DFT results

Within RPBE, an O vacancy near the a-SiO2/monolayer-MoS2 interface (4.5 Å into the amorphous SiO2 from interface 1, total charge 0, reaction: Si-Si + a free H atom → Si• + H-Si, or a bridge of H) (remark: one path at one site in one model; may include a change elsewhere in the stack; not checked against measurements) is found to have an energy of the final state relative to the neutral site alone and a free H atom of -0.67 eV.